DFT results

Task: estimate the r²SCAN+D3(BJ) result for H4AlInCl10 (P1) (remark: doubtful: it includes the strain energy of another functional's geometry).
Answer: E_mix (ref. H2AlCl5 and H2InCl5, both P1) -0.339 meV per atom